First-principles data

We ran r²SCAN on RhRuNbO6 (space group P-31c) and found that its ΔHf is -1.72 eV/atom.